First-principles data

silicon carbide (space group P63mc, hexagonal), knocked-on carbon atom, 4H polytype, on one of the polytype's inequivalent sites, bonded to 4 Si, 192-atom cell at 0 K, kicked along [-0.03 -0.97 1 0.8], 57° from pointing at a bonded neighbour, on a line that passes 1.6 Å from the Si atom 4.1 Å ahead
functional: r2SCAN molecular dynamics
remark: not checked against measurements; from the kinematics of one head-on collision with a free atom
minimum H ion energy to give the threshold recoil (for any lasting damage): 75.6 eV
minimum He ion energy to give the threshold recoil (for any lasting damage): 28.8 eV
minimum B ion energy to give the threshold recoil (for any lasting damage): 21.7 eV
minimum F ion energy to give the threshold recoil (for any lasting damage): 22.8 eV
minimum Ar ion energy to give the threshold recoil (for any lasting damage): 30.4 eV
minimum As ion energy to give the threshold recoil (for any lasting damage): 45.3 eV

silicon (space group Fd-3m, cubic), knocked-on silicon atom, bonded to 4 Si, 144-atom cell at 0 K, kicked along [0.83 -0.98 -1], 5° from pointing at a bonded neighbour, on a line that passes 0.2 Å from the Si atom 2.4 Å ahead
functional: r2SCAN molecular dynamics
remark: not checked against measurements; may be too low, as the damage wasn't relaxed; from the kinematics of one head-on collision with a free atom
minimum H ion energy to give the threshold recoil (for any lasting damage): 102 eV
minimum He ion energy to give the threshold recoil (for any lasting damage): 31.4 eV
minimum B ion energy to give the threshold recoil (for any lasting damage): 17.1 eV
minimum F ion energy to give the threshold recoil (for any lasting damage): 14.2 eV
minimum Ar ion energy to give the threshold recoil (for any lasting damage): 14.1 eV
minimum As ion energy to give the threshold recoil (for any lasting damage): 17.3 eV

silicon nitride, knocked-on nitrogen atom, β-Si3N4 structure, off the threefold axes, bonded to 3 Si, 182-atom cell at 0 K, kicked about 3° off [10-10], 74° from pointing at a bonded neighbour, on a line that passes 0.2 Å from the N atom 4.2 Å ahead
functional: r2SCAN molecular dynamics
remark: not checked against measurements; from the kinematics of one head-on collision with a free atom
minimum H ion energy to give the threshold recoil (for any lasting damage): 78.6 eV
minimum He ion energy to give the threshold recoil (for any lasting damage): 28.5 eV
minimum B ion energy to give the threshold recoil (for any lasting damage): 20.0 eV
minimum F ion energy to give the threshold recoil (for any lasting damage): 20.2 eV
minimum Ar ion energy to give the threshold recoil (for any lasting damage): 25.6 eV
minimum As ion energy to give the threshold recoil (for any lasting damage): 37.1 eV

silicon dioxide, knocked-on oxygen atom, α-quartz structure, bonded to 2 Si, 180-atom cell at 0 K, kicked along [-0.78 1 -0.22 -0.16], 89° from pointing at a bonded neighbour, on a line that passes 0.8 Å from the O atom 3.5 Å ahead
functional: r2SCAN molecular dynamics
remark: this method missed its lab check in oxides; from the kinematics of one head-on collision with a free atom
minimum H ion energy to give the threshold recoil (for any lasting damage): 56.0 eV
minimum He ion energy to give the threshold recoil (for any lasting damage): 19.5 eV
minimum B ion energy to give the threshold recoil (for any lasting damage): 13.0 eV
minimum F ion energy to give the threshold recoil (for any lasting damage): 12.6 eV
minimum Ar ion energy to give the threshold recoil (for any lasting damage): 15.3 eV
minimum As ion energy to give the threshold recoil (for any lasting damage): 21.6 eV

hafnia, knocked-on hafnium atom, monoclinic baddeleyite structure, axes a < b < c, β = 99°, bonded to 7 O, 192-atom cell at 0 K, kicked about 3° off [100], 33° from pointing at a bonded neighbour, on a line that passes 1.1 Å from the O atom 1.7 Å ahead
functional: r2SCAN molecular dynamics
remark: this method missed its lab check in oxides; may be off, as a trajectory didn't conserve energy well; the damage lies in a narrow window, as a stronger kick left none; from the kinematics of one head-on collision with a free atom
minimum H ion energy to give the threshold recoil (for any lasting damage): 613 eV
minimum He ion energy to give the threshold recoil (for any lasting damage): 160 eV
minimum B ion energy to give the threshold recoil (for any lasting damage): 63.6 eV
minimum F ion energy to give the threshold recoil (for any lasting damage): 39.4 eV
minimum Ar ion energy to give the threshold recoil (for any lasting damage): 22.9 eV
minimum As ion energy to give the threshold recoil (for any lasting damage): 16.4 eV